DFT results

Ba3NiRh in R3m / r²SCAN+rVV10 / net magnetic moment: 0.19 μB per atom
MgTi3C2 in P63/mmc / r2SCAN / net magnetic moment: 0.00 μB per atom
K3NbS4 in Pnma / r²SCAN+rVV10 / net magnetic moment: 0.00 μB per atom
Ru2TiGe in Fm-3m / r2SCAN / net magnetic moment: 0.00 μB per atom
Rb2PdH6 in Fm-3m / r2SCAN / net magnetic moment: 0.00 μB per atom
orthorhombic CdSnO3 / r²SCAN+rVV10 / net magnetic moment: 0.00 μB per atom
NaSi3BO8 in P-1 / r2SCAN / net magnetic moment: 0.00 μB per atom
LuIn3 in Pm-3m / PBE / net magnetic moment: 0.00 μB per atom